DFT results

Crystal, Symmetry, Case, experiment, Method, Remark, Result
Ag2NaLiZn2Se4, C222, -, -, HSE06, -, ΔEf -0.65 eV/atom
GaAlB2Sb4, Pmm2, +2% biaxial strain in the (001) plane, -, HSE06, -, calculated E_gap 0.49 eV
Sb2TlO4F, C2/m, -, -, SevenNet-0 (machine-learned potential), -, bulk modulus 52 GPa
Cu2CoSiSe4, Fmm2, -, -, SevenNet-0 (machine-learned potential), -, θD from elastic constants 226.4 K
Ba2LaTaO6, C2/m, -1% biaxial strain in the (001) plane, -, evGW0@r²SCAN, -, calculated minimum direct band gap 5.545 eV
Ni-Cu-In compound Ni2CuIn, P4/mmm, -, -, PBEsol, -, stiffness matrix element C13 142.3 GPa; stiffness matrix element C33 213.1 GPa; stiffness matrix element C44 105.5 GPa; Poisson's ratio (Hill) 0.312; longitudinal wave velocity of the polycrystalline aggregate 5.190 km s⁻¹; polycrystalline transverse sound velocity 2.715 km s⁻¹
barium silver hafnium sulfide (BaAg2HfS4), I222, -, -, rev-vdW-DF2, -, cell volume per atom 24.9 Å^3/atom
Y2CoNiB2N2, P-4m2, -, -, MACE-MPA-0 (machine-learned potential), -, GH 96.45 GPa; E_Hill 246.1 GPa; stiffness matrix element C11 294.4 GPa; stiffness matrix element C12 139.3 GPa; stiffness matrix element C13 124.2 GPa; stiffness matrix element C33 283.8 GPa
IrPtSn4, P4/mmm, -, -, PBEsol, doubtful, Drude plasma frequency for light polarized along c 4.830 eV
InGaAl2AsPSb2, P1, -, -, MACE-MPA-0 (machine-learned potential), -, bulk modulus 57 GPa
sodium gold sulfide (NaAuS3), C2/c, -, -, PBEsol, -, lowest zone-center optical phonon frequency (negative if imaginary) -27.45 1/cm; ε∞ (isotropic average) 6.640; direction-averaged n(0) 2.577
In3GaP2Sb2, Cm, under an applied pressure of 3 GPa, -, HSE06, -, calculated minimum direct band gap 0.529 eV
ordered InAs0.4Sb0.6, R3m, -, -, AM05, -, DOS near EF (about ±0.2 eV) 0.047 states/eV per atom
SiC, Pnnm, -, "SiC (6H, P63mc): band gap = 3.0 eV (300 K)", GW (G₀W₀@HSE06), -, calculated E_gap 1.16 eV
In2Al2NAs3, Amm2, -, -, r²SCAN, -, DOS near EF (about ±0.2 eV) 0.096 states/eV per atom
NbRuPdCu, Pmmm, -, -, HSEsol, -, lowest zone-center optical phonon frequency (negative if imaginary) 102.6 1/cm